First-principles data

KAg₂SbSe₄ in I-42m, No. 121 by CAM-B3LYP => computed energy of the lowest unoccupied state relative to the highest occupied state 3.310 eV
CdSnZn₂O₄ in Pm, No. 6 by MVS (remark: doubtful: a label or description may not fit the structure that was computed) => computed largest spacing between adjacent energy levels near the Fermi level 0.870 eV, computed energy of the lowest unoccupied state relative to the highest occupied state 0.870 eV
Ba₂CuNi₃P₈ in P-4m2, No. 115 by DFT (PBEsol) => density of states within about 0.4 eV of the Fermi energy 0.317 states/eV per atom, alloy formation enthalpy from the I4/mmm parent compounds BaNi₂P₄ and BaCu₂P₄ -3.941 meV per atom
Ti2AlC in R3m, V substituting for Ti (site 1 of 2), 1 in 14 by DFT-LDA (remark: doubtful: it includes the strain energy of another functional's geometry) => substitution energy E_sub 0.39 eV
HfZrCTe in P-3m1, No. 164, Ti at the Hf position, 1 in 8 by HSE06 hybrid DFT => substitution energy E_sub 0.41 eV
ordered Ga₀.₂₅Al₀.₇₅P₀.₅As₀.₅ (11-20) surface in P3m1, No. 156, 5.9 Å film by r2SCAN+rVV10 => computed energy band gap 1.37 eV
Cr4GeSe8 in F-43m by DFT (PBEsol) => density of states within about 0.4 eV of the Fermi energy 0.343 states/eV per atom, spin polarisation in the vicinity of the Fermi level 59.97 %, maximum local spin moment 2.715 μB
Sr3CaO4 in Pm-3m, neutral He interstitial, 32-atom cell, from the pure elements by r2SCAN+rVV10 => defect formation energy 1.17 eV
SrYAgSe₃ in Cmcm, No. 63, P at the Se position (5-fold site), 1 in 18 by r2SCAN-L (remark: doubtful: it includes the strain energy of another functional's geometry) => substitution energy E_sub 2.42 eV
PtAu₅Zn₂ in R3m, No. 160, middle pair by HSE06 hybrid DFT (remark: doubtful: it includes the strain energy of another functional's geometry) => pair association energy (negative favors association) 0.256 eV
TaNbVW in F-43m, (110) surface, 4.5 Å film by HISS+SOC => density of states within about 0.2 eV of the Fermi energy 0.957 states/eV per atom
Ba2N in R-3m by r2SCAN meta-GGA => lattice parameter along the a axis 4.010 Å, unit-cell parameter c 22.93 Å, crystal density 4.505 g/cm^3, average nearest-neighbor distance 2.752 Å, separation of the closest pair of atoms 2.752 Å [observed: a = 4.029, c = 22.425 Å (293 K)]
ordered Ba₀.₇₅Sr₀.₂₅ (11-20) surface in P-6m2, No. 187, 6.4 Å film by DFT (PBEsol) => density of states within about 0.2 eV of the Fermi energy 1.671 states/eV per atom
Ta2O5 in Cmmm, Pd substituting for Ta, 1 in 8 by DFT-LDA (remark: doubtful: it includes the strain energy of another functional's geometry) => substitution energy E_sub 10.97 eV
Ti₃CuZn₂ in P4/mmm, No. 123 by r2SCAN+D3(BJ) => mean atomic volume 14.5 Å^3/atom
MgAg₂Cu (100) surface in I-4m2, No. 119, 9.8 Å film by DFT-LDA => density of states within about 0.2 eV of the Fermi energy 0.359 states/eV per atom
Fe₄Pt₂Pd₃ (100) surface in C2/m, No. 12, 12.0 Å film by r2SCAN meta-GGA => surface energy per unit area 2.07 J m-2
ordered RbCl₀.₈I₀.₂ (100) surface in C2/m, No. 12, 20.5 Å film by DFT (PBEsol) => conduction band minimum below the vacuum level 1.08 eV
Ta₈PdPt in P-1, No. 2 by r2SCAN meta-GGA => ΔEf -0.20 eV/atom
FeRhAl₂ in P4/mmm, No. 123 by r2SCAN meta-GGA => magnetization M 0.09 μB per atom
PdAgF4 in P21/c by r2SCAN+SOC (remark: doubtful: it includes the strain energy of another functional's geometry) => ΔEf -1.40 eV/atom
BaMgAu in P-6m2, neutral C interstitial, 24-atom cell by HISS => density of states within about 0.4 eV of the Fermi energy 0.527 states/eV per atom
MgTa₂S₄ in Imm2, No. 44, Sb at the S position (4-fold site), 1 in 20 by AM05 (remark: doubtful: it includes the strain energy of another functional's geometry) => substitution energy E_sub 2.89 eV
FeAsO₄ in C2, No. 5, neutral As antisite on the Fe site, 24-atom cell by DD-RSH-CAM => computed largest spacing between adjacent energy levels near the Fermi level 5.667 eV, computed energy of the lowest unoccupied state relative to the highest occupied state 5.667 eV, net spin magnetic moment per cell 5 μB, maximum local spin moment 4.283 μB
TaIr2Cu in I4/mmm, neutral Ir vacancy, 32-atom cell by DFT (PBEsol) => density of states within about 0.4 eV of the Fermi energy 0.606 states/eV per atom
ordered AlAs₀.₆Sb₀.₄ in Cm, No. 8, Bi at the Sb position (site 1 of 2), 1 in 6 by DFT (PBEsol) => substitution energy E_sub 0.53 eV
ordered Na₀.₇₅Li₀.₂₅I in Cmmm, No. 65, Pb at the Na position (site 2 of 2), 1 in 12 by r2SCAN meta-GGA (remark: doubtful: two programs disagree under PBEsol) => maximum local spin moment 0.462 μB
InGa5As5Sb in Pm, neutral Cu interstitial, 24-atom cell, from the pure elements by DFT (PBEsol) (remark: doubtful) => defect formation energy 1.45 eV
Mg2Zn6S7Se in P3m1, Cl substituting for S (site 4 of 7), 1 in 21 by DFT (PBEsol) => computed largest spacing between adjacent energy levels near the Fermi level 1.354 eV, computed energy of the lowest unoccupied state relative to the highest occupied state 0.000 eV
SbSe₂, Sn at the Sb position in a sheet, 1 in 12 by TASK => WF 5.33 eV
Ni₂Ge₃O₈ (110) surface in C2/m, No. 12, 14.6 Å film by HSE03 => computed energy band gap 3.35 eV
Hf₂NbSb in P4/mmm, No. 123 by r2SCAN meta-GGA => lattice parameter along the a axis 3.636 Å, unit-cell parameter c 6.238 Å